{"compound": "MnLi2Sn", "space_group": "Fm-3m", "method": "HSE06", "largest local magnetic moment (spin contribution) [Bohr magnetons]": 4.517}
{"compound": "H₁₂CuSnN₂O₆", "space_group": "P1̄", "system": "+3% biaxial strain in the (100) plane", "method": "HSE06", "largest local magnetic moment (spin contribution) [Bohr magnetons]": 0.703}
{"compound": "orthorhombic CrYO₃", "method": "PBE", "remark": "not the ground state", "largest local magnetic moment (spin contribution) [Bohr magnetons]": 2.759, "measured": "ordered moment = 3 μB (orthorhombic perovskite, for Cr, neutron diffraction)"}
{"compound": "Mg₂EuSb₂", "space_group": "P3̄m1", "method": "PBE", "largest local magnetic moment (spin contribution) [Bohr magnetons]": 6.622}
{"compound": "MoK₃F₆", "space_group": "Fm3̄m", "system": "at 15 GPa", "method": "HSE06@PBE", "largest local magnetic moment (spin contribution) [Bohr magnetons]": 2.420}
{"compound": "NiCoF₄", "space_group": "Cmmm", "system": "+3.6% shear strain between [001] and [010]", "method": "PBE", "largest local magnetic moment (spin contribution) [Bohr magnetons]": 2.622, "E_strained − E_unstrained [meV/atom]": -29.13, "τ_shear [GPa]": 1.282}
{"compound": "Ni₈CN", "space_group": "Fm3̄m", "method": "HSE06", "largest local magnetic moment (spin contribution) [Bohr magnetons]": 0.963}
{"compound": "Al₁₆Ni₇Sc₆", "space_group": "Fm3̄m", "method": "PBE", "largest local magnetic moment (spin contribution) [Bohr magnetons]": 0.000}